wurtzite GaN (P63mc), Zn on Ga's site next to interstitial F, charge -1, spin 1/2, about Cs symmetry, nucleus: Ga with 4 N at 1.95 to 1.96 Å, 2.68 Å from the atom with the most spin by PBEsol on HSE06 geometries (remark: the isotropic part lacks core polarization) => isotropic ⁶⁹Ga hyperfine coupling a -14.4 MHz, axial ⁶⁹Ga hyperfine coupling b (A∥ = a + 2b) 0.94 MHz